Calculated properties

At the harmonic transition-state theory on RPBE//rev-vdW-DF2 level, O3* → O2* + O* on Rh(111) with 6.0 × 10¹⁴ O atoms/cm² present beforehand (A = 1.01 nm²) (remark: an adsorbed state may be short-lived; it may split as it lands) shows a 200 °C forward rate constant, log10(k/s⁻¹) of 12.6, a 300 °C forward rate constant, log10(k/s⁻¹) of 12.7 and a 400 °C forward rate constant, log10(k/s⁻¹) of 12.7.
At the harmonic transition-state theory on rev-vdW-DF2 level, the reaction Ir(MeCp)(chd)* + O* → Ir(MeCp)* + cyclo[CH(O)CHCH2CH2CHCH]* on Ir(211) (chd: 1,3-cyclohexadiene) (remark: this method missed its lab check on barriers; a much lower path may exist; only an estimate, as no saddle converged) shows a log10 of the forward rate constant in s⁻¹ at 200 °C, per site at unit coverages of -17.5, a log10 of the forward rate constant in s⁻¹ at 300 °C, per site at unit coverages of -12.1, a log10 of the forward rate constant in s⁻¹ at 400 °C, per site at unit coverages of -8.3 and a log10 of the reverse reaction rate per site in s⁻¹ at unit coverages and 300 °C of -10.9.
According to harmonic transition-state theory on optB88-vdW//rev-vdW-DF2, conversion of the ring species cyclo[C(CH2CH3)CH2CH2CH2CH2CH]* to cyclo[C(CH2CH3)CH2CH2CH2CHCH]* with release of H* onto Mo(321) (remark: the same calculation in rev-vdW-DF2 missed its lab check on barriers) has a 200 °C forward rate constant, log10(k/s⁻¹) of 11.2, a 300 °C forward rate constant, log10(k/s⁻¹) of 11.6, a 400 °C forward rate constant, log10(k/s⁻¹) of 11.9, a log10 of the reverse reaction rate per site in s⁻¹ at unit coverages and 300 °C of 3.1 and a log10 of the reactive uptake coefficient per gas-surface collision at T = 300 °C of 0.0.
According to harmonic transition-state theory on optB88-vdW//rev-vdW-DF2, the reaction SiCl3I* → SiCl3* + I* on Si-terminated Mo3Si(110) (remark: the same calculation in rev-vdW-DF2 missed its lab check on barriers; an adsorbed state has a lower form, perhaps behind a barrier; DFT didn't follow the whole path) has a 200 °C forward rate constant, log10(k/s⁻¹) of 11.2, a 300 °C forward rate constant, log10(k/s⁻¹) of 11.4 and a 400 °C forward rate constant, log10(k/s⁻¹) of 11.6.
According to harmonic transition-state theory on r²SCAN+rVV10//rev-vdW-DF2, *Cu(C2H5) → *Cu(C2H4) + *H on theta-CuAl2(001) (Al-terminated) (remark: the same calculation in rev-vdW-DF2 missed its lab check on barriers; the barrier may be too low, as DFT didn't follow the whole path) has a 200 °C forward rate constant, log10(k/s⁻¹) of 6.0, a 300 °C forward rate constant, log10(k/s⁻¹) of 7.1, a 400 °C forward rate constant, log10(k/s⁻¹) of 7.9 and a log10 of the reverse reaction rate per site in s⁻¹ at unit coverages and 300 °C of 8.4.
At the harmonic transition-state theory on r²SCAN+rVV10//rev-vdW-DF2 level, the reaction CHNH2(a) → CHNH(a) + H(a) on RhSi(011) in the MnP structure with Si termination (axes b < a < c) (remark: the same calculation in rev-vdW-DF2 missed its lab check on barriers; the barrier may be too low, as DFT didn't follow the whole path) shows a 200 °C forward rate constant, log10(k/s⁻¹) of 5.9, a 300 °C forward rate constant, log10(k/s⁻¹) of 7.1, a 400 °C forward rate constant, log10(k/s⁻¹) of 7.9 and a log10 of the reverse reaction rate per site in s⁻¹ at unit coverages and 300 °C of 5.3.
At the harmonic transition-state theory on RPBE//rev-vdW-DF2 level, SiHOH(ads) → OH(ads) + SiH(ads) on hexagonal MoSi2(10-11) (Si termination) shows a 200 °C forward rate constant, log10(k/s⁻¹) of 11.2, a 300 °C forward rate constant, log10(k/s⁻¹) of 11.5, a 400 °C forward rate constant, log10(k/s⁻¹) of 11.7 and a log10 of the reverse reaction rate per site in s⁻¹ at unit coverages and 300 °C of 9.2.
According to harmonic transition-state theory on rev-vdW-DF2, N abstraction from N2O* to give NO* and N* on Ru(0001) bearing 1.3 PhEt per nm² (1.59 nm² cell, PhEt: ethylbenzene) (remark: this method missed its lab check on clean surfaces' barriers) has a 200 °C forward rate constant, log10(k/s⁻¹) of 11.6, a 300 °C forward rate constant, log10(k/s⁻¹) of 11.9, a 400 °C forward rate constant, log10(k/s⁻¹) of 12.0, a log10 of the reverse reaction rate per site in s⁻¹ at unit coverages and 300 °C of -6.2 and a log10 of the reactive sticking probability at 300 °C, assuming no blocking by the layer of 0.0.
According to harmonic transition-state theory on RPBE//rev-vdW-DF2, the reaction Ni(tmeda)* → Ni(CH3N(CH2)CH2CH2N(CH3)CH3)* + H* on Ni/Si-terminated NiSi(111) (tmeda: tetramethylethylenediamine) has a 200 °C forward rate constant, log10(k/s⁻¹) of 3.7, a 300 °C forward rate constant, log10(k/s⁻¹) of 5.6, a 400 °C forward rate constant, log10(k/s⁻¹) of 6.9 and a log10 of the reverse reaction rate per site in s⁻¹ at unit coverages and 300 °C of 0.4.
At the harmonic transition-state theory on RPBE//rev-vdW-DF2 level, dissociation of adsorbed C2H2 into CHC* and H* on Si-terminated NbSi2(10-12) shows a 200 °C forward rate constant, log10(k/s⁻¹) of 3.0, a 300 °C forward rate constant, log10(k/s⁻¹) of 4.8, a 400 °C forward rate constant, log10(k/s⁻¹) of 6.0, a log10 of the reverse reaction rate per site in s⁻¹ at unit coverages and 300 °C of 4.2 and a log10 of the reactive uptake coefficient per gas-surface collision at T = 300 °C of 0.0.
According to harmonic transition-state theory on RPBE//rev-vdW-DF2, CH3NH* → CH3* + NH* on Si-terminated IrSi(011) (lattice parameters b < a < c) has a 200 °C forward rate constant, log10(k/s⁻¹) of -16.3, a 300 °C forward rate constant, log10(k/s⁻¹) of -11.2, a 400 °C forward rate constant, log10(k/s⁻¹) of -7.6 and a log10 of the reverse reaction rate per site in s⁻¹ at unit coverages and 300 °C of -7.3.
According to harmonic transition-state theory on optB88-vdW//rev-vdW-DF2, the fragmentation of adsorbed Al(C2H5)3I into Al(C2H5)2I and C2H5 adspecies on Al-terminated Al3Ti(110) (remark: the same calculation in rev-vdW-DF2 missed its lab check on barriers; the saddle is mainly another motion than the bond's breaking) has a 200 °C forward rate constant, log10(k/s⁻¹) of 9.8, a 300 °C forward rate constant, log10(k/s⁻¹) of 10.4, a 400 °C forward rate constant, log10(k/s⁻¹) of 10.8 and a log10 of the reverse reaction rate per site in s⁻¹ at unit coverages and 300 °C of 7.8.